DFT results

HSE06@PBE gives cubic SrHF (strontium hydride fluoride) (F-43m, No. 216) (-1.5% biaxial strain in the (001) plane) a calculated smallest direct gap of 5.919 eV.

hybrid DFT (HSE06) predicts that a two-dimensional (2D) nanosheet of PbFI (+1.5% biaxial strain in its plane) has a calculated smallest direct gap of 3.570 eV.

DFT-PBE gives rhombohedral H2TiWO6 (R3, No. 146) a calculated smallest direct gap of 2.491 eV.

HSE06@PBE predicts that trigonal Ba2NF (P-3m1, No. 164) has a calculated smallest direct gap of 2.706 eV.

GW (G0W0@PBEsol) gives wurtzite SnC (P63mc) a calculated smallest direct gap of 1.301 eV.

DFT-PBEsol gives a two-dimensional (2D) nanosheet of ordered Mo0.25W0.75Se1.5Te0.5 (+2% uniaxial strain in its plane, at right angles to a shortest lattice vector) a calculated smallest direct gap of 1.352 eV.

PBE0@PBE gives a two-dimensional (2D) nanosheet of Sb2SeTe2 a calculated smallest direct gap of 1.691 eV.

MS2 predicts that GeSi4C5 (I-4) has a calculated smallest direct gap of 2.368 eV.

DFT (r2SCAN) gives tetragonal ZrGeO4 (zirconium germanate) (P-42_1m, No. 113) a calculated smallest direct gap of 2.917 eV.

HSE06@PBE gives orthorhombic ordered RbGeCl1.5I1.5 (Pmmm, No. 47) (on the lattice of Rb2Sn2Cl3I3) a calculated smallest direct gap of 1.404 eV.

RPBE predicts that GeCO4 (Cc) (on the lattice of SiCO4) has a calculated smallest direct gap of 4.137 eV.

DFT (r2SCAN) predicts that trigonal CsAu3Se2 (P-3m1, No. 164) (-2.25% biaxial strain in the (10-10) plane) has a calculated smallest direct gap of 2.173 eV.